Computed values

r²SCAN gives cubic ScCa₇F₁₆ in Fm3̄m a mass per unit volume of 3.29 g/cm³, a ΔE vs. competing phases of 33 meV atom⁻¹ and a cohesive energy of 5.52 eV per atom.
r²SCAN gives Y4MgPd in F-43m a mass per unit volume of 4.82 g/cm³, a ΔE vs. competing phases of -11 meV atom⁻¹, a cohesive energy of 4.08 eV per atom and a DOS at EF of 1.03 per eV per atom.
r²SCAN gives monoclinic TlC₄N₄H₂ in C2/c a mass per unit volume of 3.67 g/cm³, a ΔE vs. competing phases of 240 meV atom⁻¹ and a cohesive energy of 4.98 eV per atom.
r²SCAN+rVV10 gives Pr6P5 in C2/m a mass per unit volume of 5.35 g/cm³, a ΔE vs. competing phases of -8 meV atom⁻¹ and a DOS at EF of 0.43 per eV per atom.
rev-vdW-DF2 gives BiAsSe3 in R3m a mass per unit volume of 6.67 g/cm³ and a ΔE vs. competing phases of 30 meV atom⁻¹.
r²SCAN predicts that cubic Al₂₄Sr₁₆O₄₈TeSe₃ in F4̄3m has a mass per unit volume of 3.24 g/cm³, a ΔE vs. competing phases of 3 meV atom⁻¹ and a cohesive energy of 6.07 eV per atom.
r²SCAN gives BiSb2Te3 in P-3m1 a mass per unit volume of 6.69 g/cm³, a ΔE vs. competing phases of 8 meV atom⁻¹, a cohesive energy of 2.51 eV per atom and a DOS at EF of 0.02 per eV per atom.
r²SCAN+rVV10 predicts that monoclinic GaCu₂Te₃ in Cc has a mass per unit volume of 6.15 g/cm³, a ΔE vs. competing phases of -5 meV atom⁻¹, a cohesive energy of 3.36 eV per atom and a DOS at EF of 0.40 per eV per atom.
r²SCAN+rVV10 predicts that ScAsS in Pnma has a mass per unit volume of 4.67 g/cm³, a ΔE vs. competing phases of 27 meV atom⁻¹, a cohesive energy of 5.01 eV per atom and a DOS at EF of 0.01 per eV per atom.
r²SCAN predicts that tetragonal CuSc₂Si₂ in P4/mbm has a mass per unit volume of 4.21 g/cm³, a ΔE vs. competing phases of 74 meV atom⁻¹, a cohesive energy of 4.95 eV per atom and a DOS at EF of 0.52 per eV per atom.
r²SCAN+rVV10 gives cubic TlMgLi₂ in Fm3̄m a mass per unit volume of 5.42 g/cm³, a ΔE vs. competing phases of 31 meV atom⁻¹, a cohesive energy of 2.07 eV per atom and a DOS at EF of 0.29 per eV per atom.
r²SCAN+rVV10 gives hexagonal BaLiSb in P6₃/mmc a mass per unit volume of 4.65 g/cm³, a ΔE vs. competing phases of -70 meV atom⁻¹ and a cohesive energy of 3.35 eV per atom.
r²SCAN+rVV10 gives rhombohedral Cu₃NaTe₂ in R3̄m a mass per unit volume of 6.42 g/cm³, a ΔE vs. competing phases of 55 meV atom⁻¹ and a cohesive energy of 3.37 eV per atom.
r²SCAN gives MoCrB2 in Amm2 (no spin) a mass per unit volume of 7.55 g/cm³, a cohesive energy of 5.80 eV per atom and a DOS at EF of 0.529 per eV per atom.
r²SCAN gives orthorhombic Al₂ZnGeN₄ in Pmn2₁ a mass per unit volume of 4.73 g/cm³, a ΔE vs. competing phases of -3 meV atom⁻¹ and a cohesive energy of 4.95 eV per atom.
r²SCAN+rVV10 predicts that NaIn2PSe2 in I-4m2 has a mass per unit volume of 4.29 g/cm³, a ΔE vs. competing phases of 45 meV atom⁻¹ and a cohesive energy of 3.31 eV per atom.
In experiments on Rh2Ge (Pnma), the density is 11 g/cm³. r²SCAN predicts that cubic Rh₂Ge in Fm3̄m has a mass per unit volume of 9.97 g/cm³, a ΔE vs. competing phases of 60 meV atom⁻¹, a cohesive energy of 5.33 eV per atom and a DOS at EF of 0.59 per eV per atom.
r²SCAN predicts that rhombohedral AgCrSe₂ (silver chromium diselenide) in R3m has a mass per unit volume of 6.23 g/cm³, a ΔE vs. competing phases of -10 meV atom⁻¹ and a cohesive energy of 3.43 eV per atom.
r²SCAN+rVV10 predicts that Pb4TeBr6 in Cm has a mass per unit volume of 6.95 g/cm³, a ΔE vs. competing phases of 27 meV atom⁻¹ and a cohesive energy of 3.09 eV per atom.
In the lab, Ti3Ba2O8 (phase not stated) shows a density of 5.91 g/cm³. r²SCAN gives monoclinic Ti₃Ba₂O₈ in C2/m a mass per unit volume of 4.83 g/cm³, a ΔE vs. competing phases of 77 meV atom⁻¹ and a cohesive energy of 6.45 eV per atom.
r²SCAN gives TaPt3 in P63/mmc a mass per unit volume of 20.39 g/cm³, a cohesive energy of 6.99 eV per atom and a DOS at EF of 0.45 per eV per atom.
r²SCAN gives hexagonal Al₃Ni₂Gd in P6/mmm a mass per unit volume of 6.21 g/cm³, a ΔE vs. competing phases of -9 meV atom⁻¹, a cohesive energy of 4.67 eV per atom and a DOS at EF of 0.34 per eV per atom.
r²SCAN gives monoclinic Ni₇Zr₂ in C2/m a mass per unit volume of 8.67 g/cm³, a ΔE vs. competing phases of -6 meV atom⁻¹, a cohesive energy of 5.29 eV per atom and a DOS at EF of 0.79 per eV per atom.
r²SCAN+rVV10 predicts that cubic PbSc₃C in Pm3̄m has a mass per unit volume of 6.31 g/cm³, a ΔE vs. competing phases of -55 meV atom⁻¹, a cohesive energy of 5.53 eV per atom and a DOS at EF of 0.51 per eV per atom.